1. orthorhombic MgSiN2 (Pna21), +2% biaxial strain in the (010) plane, other dimensions held: RPBE hole conductivity effective mass (directional harmonic mean) 1.465 m_0